First-principles data

Task: estimate the hybrid DFT (HSE06) result for magnesium metavanadate (#12).
Answer: shortest V nearest-neighbour distance 1.611 Å and distance from V to its farthest first-shell neighbor 2.029 Å

Task: estimate the DFT (r2SCAN) result for VPtGe (P21/m).
Answer: shortest V nearest-neighbour distance 2.602 Å and distance from V to its farthest first-shell neighbor 2.983 Å

Task: estimate the DFT (r2SCAN) result for VAg2PO6 (#12).
Answer: shortest V nearest-neighbour distance 1.624 Å and distance from V to its farthest first-shell neighbor 1.692 Å

Q: What does DFT (r2SCAN) give for Al3V2 (#12)?
A: The shortest V nearest-neighbour distance is 2.517 Å and the distance from V to its farthest first-shell neighbor is 2.724 Å.